In the lab, Tl2S (R-3) shows a band gap of 1.2 eV. We ran DFT (r2SCAN) on Tl2S [P-3m1] and found that its calculated band gap is 0.00 eV.

When PbTiMg2 [P4/mmm] is calculated with SG4, the calculated band gap is 0.00 eV.

We ran OFR2 on In6N4PAs [P3m1] (at 4 GPa) and found that its calculated band gap is 0.00 eV.

When LiNbIrAl [F-43m] is calculated with SCAN+rVV10, the calculated band gap is 0.17 eV.

We ran PBEsol+D3 on C6H5I2N [P212121] (-1% biaxial strain in the (010) plane) and found that its calculated band gap is 2.84 eV.

When C4H10F4SiS2 [P21/c] (at the lattice parameters of C4H10F4GeS2) is calculated with SCAN0, the calculated band gap is 7.69 eV.

When ordered Ba0.5Sr0.5Sc2O4 [P-31m] is calculated with SG4, the calculated band gap is 4.16 eV.

We ran DD-r2SCANH on PdLa4O8 [Cmmm] and found that its calculated band gap is 3.39 eV.

When Hf2ZrScNb4 [Cmm2] (Cmm2 order with 67% unlike pairs) is calculated with hybrid DFT (HSE06), the calculated band gap is 0.00 eV.

We ran DFT-PBEsol on C2H6Cl2STe [P21] and found that its calculated band gap is 2.23 eV.

When TiSc2N3 [P-3m1] (at the lattice parameters of Sc2HfN3) is calculated with WC, the calculated band gap is 0.00 eV.

We ran hybrid DFT (HSE06) on Cd4PbTe5 [I4/mmm] and found that its calculated band gap is 0.00 eV.

When ordered CdS0.4Se0.6 [I4/mmm] (-1.2% [001] uniaxial strain) is calculated with hybrid DFT (HSE06), the calculated band gap is 0.53 eV.

We ran hybrid DFT (HSE06) on RuLa2LiO6 [P21/c] (uniaxially strained by +2% along [100], zero transverse strain) and found that its calculated band gap is 2.32 eV.

We ran hybrid DFT (HSE06) on SnHgAgCuTe4 [I-4] (biaxial ε∥ = +1.5%, (001) plane) and found that its calculated band gap is 0.16 eV.

We ran DFT (r2SCAN) on Fe2Ni7 [P-62m] and found that its calculated band gap is 0.00 eV.